First-principles data

a C dangling bond (backed by three C, a C on a Si site of the top layer) with added O near the interface of SiO2 on the polar faces of 4H-SiC (model 4), 1.1 Å into the 4H-SiC from interface 1, the Si face, (0001), of 4H-SiC against SiO2 by HISS (remark: one site in one model; a lower structure may be missing; the defect moves or rebonds away from this site; its depth differs with its charge; the same calculation in HSE06 missed its lab check) -> transition level above valence band of 4H-SiC (0/-1) 2.21 eV